Computed values

[LAK on r2SCAN geometries] GaAs (F-43m) with Al replacing 3.12% of the Ga atoms (6.9×10²⁰ cm⁻³), periodic array of neutral dopants, at the undoped r2SCAN lattice, no spin-orbit coupling (remark: not checked against measurements): dopant-induced VB edge shift (host-core reference) = -0.015 eV, retained spectral weight at the valence band maximum (VBM) = 100 %, Al-projected weight of the valence-band edge = 0.4 %, CBM shift upon doping, with host-core alignment = 0.026 eV, remaining spectral weight at the bottom of the conduction band = 97 %, Al-projected weight of the conduction-band edge = 0.4 %